Calculated properties

HSE06 run on ferroelectric orthorhombic hafnium(IV) oxide, interstitial hydrogen next to a lanthanum-on-hafnium substitution, charge +1, spin 1/2, about C1 symmetry, nucleus: Hf with 7 O at 2.02 to 2.26 Å, 4.02 Å from the atom with the most spin (remark: a lower, rearranged state exists; the electron may be partly the host's own; the isotropic part lacks core polarization) finished: Hf-177 isotropic HFCC = 14.7 MHz, axial part (A∥ − A_iso)/2 of the ¹⁷⁷Hf hyperfine tensor = 4.84 MHz